formula, symmetry, case, theory, frequency of the lowest Γ-point optical mode (negative values denote imaginary frequencies) [cm⁻¹]
Na2TiTeO6, R3, -1.6% (0001) biaxial strain, r²SCAN, 164.3
YZn3Co2, Cmmm, -, PET-OMat-S (machine-learned potential), 20.60
NiAg3, Pm-3m, -, HSE12s, 109.3
Nb4Cr, I4/m, -, PET-OMat-S (machine-learned potential), 131.7